Q: What does r²SCAN on r²SCAN+rVV10 geometries give for an m-HfO$_{2}$ ($\bar{1}$11) slab in vacuum (P21/c, 6 cation layers) (bare, doped with 1 La for Hf and 1 F for O per 44 Å² cell, dopants in the middle layers) (remark: not checked against measurements)?
A: The solution energy (taking up hexagonal La2O3 and HF and giving off monoclinic HfO2 and H2O) is 0.341 eV per La and the absolute change on doping in the vacuum-level difference between the two faces is 0.43 eV.